First-principles data

Q: What does DFT-r2SCAN give for a (100) slab of Ba2NaO6Os (Fm-3m) (terminated by half a layer of O, with NaOsO4 beneath)?
A: The work function is 5.55 eV.

Q: What does DFT-r2SCAN give for a (111) slab of Cr4HfTa (F-43m) (Ta-terminated, with Cr beneath)?
A: The work function is 4.09 eV.

Task: estimate the DFT-r2SCAN result for the (01-12) surface of SrMo2(PO4)3 (R-3c) (ending in half a plane of Sr over O).
Answer: work function 4.78 eV

Q: What does DFT-r2SCAN give for a (101) slab of D022 Pd3Ta (Pd-terminated, with Pd and Ta beneath)?
A: The work function is 4.46 eV.

Q: What does DFT-r2SCAN give for a (010) slab of In4PdSr (Cmcm) (terminated by 2 In, with In beneath)?
A: The work function is 4.10 eV.

Q: What does DFT-r2SCAN give for a (100) slab of Mg4ScY5 (P4/mmm) (terminated by 5 Y, with ScMg4 beneath)?
A: The work function is 2.91 eV.

Q: What does DFT-r2SCAN give for a (010) slab of OZnZr3 (Cmcm) (terminated by half a layer of O, with Zr beneath)?
A: The work function is 3.51 eV.

Task: estimate the DFT-r2SCAN result for a (001) slab of Mn3Nb2Ta (P4/mmm) (Mn-terminated, with Ta beneath).
Answer: work function 3.80 eV